Compound & Functional & Shortest C–Ru bond length between adsorbate and surface [Å] & Internal C-O bond length of the adsorbate [Å] \\
\hline
CO adsorbed on the Al/Ru termination of RuAl(110) & rev-vdW-DF2 & 1.88 & 1.16 \\